Computed values

| formula | symmetry | system | functional | remark | isotropic ⁷³Ge hyperfine constant [MHz] | ⁷³Ge anisotropic hf coupling A_aniso (A∥ = A_iso + 2A_aniso) [MHz] |
|---|---|---|---|---|---|---|
| diamond-cubic Ge | Fd-3m | Al on Ge's site next to S on Ge's site, at the measured lattice, charge 0, spin 1/2, about C3v symmetry, nucleus: Ge with 4 Ge at 2.45 to 2.46 Å, 2.45 Å from the atom with the most spin, mean of 6 alike | HSE | the cell is far too small for this state; sensitive to the k-mesh; the isotropic part lacks core polarization | -5.50 | -0.43 |